Calculated properties

| formula | system | method | remark | energy of the molecule beside the bond before it reacts (relative to the free gas and the empty glass) [eV] |
|---|---|---|---|---|
| a-GeO<sub>2</sub> | reaction Ge-O + HF → Ge-F + H-O of one molecule with one Ge-O bond, attack at the Ge of one GeO4 unit, 1.77 Å bond picked for low final-state energy, leaving O shared by 2 Ge with a bridging angle of 114° | r2SCAN on r2SCAN+rVV10 geometries | not checked against measurements; a learned potential made the glass | -0.28 |
| organosilica glass (SiCOH) with equimolar CH3 and Si (model composition Si<sub>22</sub>C<sub>22</sub>O<sub>33</sub>H<sub>66</sub>) | reaction Si-O + HF → Si-F + H-O of one molecule with one Si-O bond, for one 1.63 Å Si–O bond selected for low transition-state energy, attacked Si coordinated by 3 O and 1 C, leaving O by 2 Si, Si–O–Si angle 132° | r2SCAN on r2SCAN+rVV10 geometries | not checked against measurements; the glass is a bond-switching model | -0.44 |
| amorphous Si<sub>40</sub>O<sub>40</sub>N<sub>18</sub>C<sub>10</sub>H<sub>14</sub> cell representing SiOCN with 11 at.% H | reaction Si-N + HF → Si-F + H-N of one molecule with one Si-N bond, for cleavage of one 1.73 Å bond selected for low transition-state energy, the Si under attack bound to 2 O, 1 N and 1 C, the leaving N to 3 Si at 107° and 135° from the bond | rev-vdW-DF2 on r2SCAN+rVV10 geometries | not checked against measurements; the glass is a bond-switching model | -0.55 |
| Si<sub>32</sub>C<sub>16</sub>O<sub>48</sub>H<sub>32</sub> model of organosilicate glass (SiCOH) in which one bridge in four is CH<sub>2</sub> | reaction Si-C + NH3 → Si-NH2 + H-C of one molecule with one Si-C bond, attack at the Si of one SiO2C2 unit, 1.86 Å bond picked for low saddle-point energy, leaving C attached to 2 H and 2 Si at 105°, 106° and 126° to this bond | r2SCAN+rVV10 | not checked against measurements; the glass is a bond-switching model | -0.37 |
| a-Al<sub>2</sub>SiO<sub>5</sub> | reaction Si-O + H2O → Si-OH + H-O of one molecule with one Si-O bond, at one typical 1.66 Å bond of the attacked SiO4 unit, leaving O shared by 1 Si and 2 Al, its other bonds at 106° and 116° to this one | r2SCAN+rVV10 | not checked against measurements; a learned potential made the glass; other bonds change too; the search is unsure in glasses with a metal | -0.97 |
| silicon-rich amorphous SiN:H network in which H makes up 13% of the atoms (Si<sub>52</sub>N<sub>56</sub>H<sub>16</sub> cell) | reaction Si-H + H2O → Si-OH + H2 of one molecule with one Si-H bond, at one 1.48 Å bond picked as typical, with the attacked Si bonded to 1 H, 2 N and 1 Si, and the leaving H to 1 Si | r2SCAN on r2SCAN+rVV10 geometries | not checked against measurements; the glass is a bond-switching model | 0.08 |
| organosilicate glass (SiCOH) with two methyl groups to three Si (modelled as Si27C18O45H54) | reaction Si-O + H2 → Si-H + H-O of one molecule with one Si-O bond, at one 1.64 Å bond picked as typical, with the attacked Si bonded to 3 O and 1 C, and the leaving O to 2 Si at an angle of 134° to the bond | r2SCAN on r2SCAN+rVV10 geometries | not checked against measurements; the glass is a bond-switching model | -0.01 |
| a-HfSiO<sub>4</sub> | reaction Si-O + H2O → Si-OH + H-O of one molecule with one Si-O bond, attack at the Si of one SiO4 unit, 1.68 Å bond picked for low final-state energy, leaving O shared by 2 Si with a bridging angle of 130° | r2SCAN on r2SCAN+rVV10 geometries | not checked against measurements; a learned potential made the glass; other bonds change too; the search is unsure in glasses with a metal | -1.04 |
| amorphous Si<sub>28</sub>B<sub>24</sub>N<sub>54</sub>C<sub>8</sub>H<sub>10</sub> cell representing SiBCN with 8 at.% H | reaction B-N + H2O → B-OH + H-N of one molecule with one B-N bond, bond selected as typical, B–N distance 1.43 Å, first shell of 3 N for the attacked B and 3 B for the leaving N, B–N–B angles involving the bond 111°, 123° | PBE0-D3(BJ) on r2SCAN+rVV10 geometries | not checked against measurements; the glass is a bond-switching model; this glass's gap and easiest reactions may be those of defects | -0.64 |
| glassy phosphosilicate network of composition Si<sub>32</sub>P<sub>4</sub>O<sub>74</sub> with 0.125 P atoms per Si | reaction P=O + NH3 → P(NH2)-OH of one molecule with one P=O bond, at one 1.45 Å bond picked for a low transition state and for a low product, with the attacked P bonded to 4 O, and the double bond's O to 1 P | PBE0-D3(BJ) on r2SCAN+rVV10 geometries | not checked against measurements; the glass is a bond-switching model; other bonds change too | -0.73 |
| amorphous Si2N2O | reaction Si-O + HF → Si-F + H-O of one molecule with one Si-O bond, at one 1.63 Å bond picked for a low transition state, with the attacked Si bonded to 3 O and 1 N, and the leaving O to 2 Si at an angle of 120° to the bond | r2SCAN+rVV10 | not checked against measurements; a learned potential made the glass | -0.61 |
| hydrogenated amorphous silicon carbonitride (a-SiCN:H, 39 at.% H, Si<sub>36</sub>N<sub>22</sub>C<sub>28</sub>H<sub>54</sub> cell) | reaction Si-H + HCl → Si-Cl + H2 of one molecule with one Si-H bond, one representative 1.49 Å bond, attacked Si coordinated by 2 H and 2 C, leaving H by 1 Si | r2SCAN on r2SCAN+rVV10 geometries | not checked against measurements; the glass is a bond-switching model | -0.35 |